- monoclinic HfO2, complex formed by an oxygen vacancy and niobium incorporated on the hafnium sublattice, charge -3, spin 1, on the O site with 3 Hf at a mean 2.08 Å, about C1 symmetry, nucleus: Hf with 6 O at 2.06 to 2.36 Å, 2.87 Å from the atom with the most spin: DD-PBE0 on HSE06 geometries (remark: hardly checked against measurements for such a metal; the ground state is unsure; the isotropic part lacks core polarization) isotropic ¹⁷⁷Hf hyperfine coupling a -2.74 MHz, axial ¹⁷⁷Hf hyperfine coupling b (A∥ = a + 2b) 1.70 MHz